compound & case & theory & remark & (0/-) level relative to the valence band maximum [eV] & linear pressure coefficient of ε(0/-1) − E$_{VBM}$ [meV/GPa] & ∂(E$_{CBM}$ − ε(0/-1))/∂P [meV/GPa] & experiment \\
\hline
zincblende zinc monosulfide & $\mathrm{Ag_{Zn}}$ defect, minimum-energy configuration at every charge state & r²SCAN & not checked against measurements & 0.41 & 1 & 57 & ZnS (phase not stated): defect level above the valence band = 720 meV (for Ag, acceptor) \\